Formula	Space group	Functional	Result
rhombohedral Zn16AuSc2	R3m, #160	r2SCAN	wavelength of the dip in R(λ) 620 nm; R_min at the reflectivity dip 54 %
CaMg3Br8	R-3m	HSE06	calculated VBM–CBM gap 5.37 eV
monoclinic U2LiCs3S6	C2/m, #12	r²SCAN+rVV10	mean Bader basin volume V_Bader of Cs 35.2 Å³; mean Bader basin volume V_Bader of Li 4.5 Å³; mean Bader basin volume V_Bader of U 19.8 Å³; mean Bader basin volume V_Bader of S 32.6 Å³
LaCu2SnSb	P4/nmm	r2SCAN	5d-projected electron count per La site in the occupied bands 2.2; occupied La 5d band centre relative to E_F -2.85 eV; 4f-projected electron count per La site in the occupied bands 0.2; occupied La 4f band centre relative to E_F -1.78 eV; 3d-projected electron count per Cu site in the occupied bands 9.8; occupied Cu 3d band centre relative to E_F -3.55 eV
monoclinic TlLiKCl3	P2_1/m, #11	r²SCAN+rVV10	energy offset between the first and second valence bands 0.22 eV
trigonal SnCsSbI6	P312, #149	r²SCAN+rVV10	centre of gravity of the occupied Sb 5s states with respect to the top of the valence band -8.27 eV; 5p-projected electron count per Sb site in the occupied bands 2.4; 5p-projected electron count per I site in the occupied bands 5.3; centre of gravity of the occupied I 5p states with respect to the top of the valence band -1.73 eV
orthorhombic VTiB	Cmcm, #63	r2SCAN	3d-projected electron count per Ti site in the occupied bands 2.9; occupied Ti 3d band centre relative to E_F -1.92 eV; 3d-projected electron count per V site in the occupied bands 3.8; occupied V 3d band centre relative to E_F -1.56 eV; 2p-projected electron count per B site in the occupied bands 2.7; occupied B 2p band centre relative to E_F -3.60 eV
La2MgAlO6	R-3	HSE06	maximum absolute site-projected moment within O spheres 0.17 μ_B
tetragonal Ni3CoSc4	P4/mmm, #123	r2SCAN	second-order elastic constant C11 186 GPa; second-order elastic constant C12 82.1 GPa; second-order elastic constant C13 68.4 GPa; second-order elastic constant C33 199 GPa; second-order elastic constant C44 52.8 GPa; second-order elastic constant C66 56.5 GPa
Ba3TiO5	I4/mcm	r2SCAN	r2SCAN E_g w/o SOC 3.18 eV
tetragonal Ac3O4At	P4/mmm, #123	HSE06	calculated VBM–CBM gap 3.50 eV
RbAuP	Cmce	r²SCAN+rVV10	energy offset between the first and second valence bands 0.00 eV
monoclinic ErCsP4O12	P2_1/c, #14	r2SCAN	second-order elastic constant C44 58.8 GPa; second-order elastic constant C55 37.9 GPa; second-order elastic constant C66 44.8 GPa; second-order elastic constant C15 -9.5 GPa; second-order elastic constant C25 -15.8 GPa; second-order elastic constant C35 -7.2 GPa
antiperovskite SnFe3N	Pm-3m, #221	r2SCAN	mean atomic volume 12.0 A^3/atom
tetragonal Pd3SrP	P4mm, #99	r2SCAN	density of states at the Fermi level 0.36 per eV per atom
YMg30CrO32	P4/mmm	r²SCAN+U	ΔH_f -2.96 eV/atom